We ran HSE06 on the Os_Ti defect in rutile TiO2 (P42/mnm, tetragonal) (charge -1, spin 1/2, about C2h symmetry, nucleus: Os with 6 O at 2.00 to 2.06 Å, part of the defect and with the most spin) (remark: transition-metal guests' couplings missed their lab check; the orbital term is left out, and may be large; the isotropic part lacks core polarization; in a test radical the isotropic part was over 25% off the all-electron value) and found that its axial ¹⁸⁹Os hyperfine coupling b (A∥ = a + 2b) is -77.7 MHz.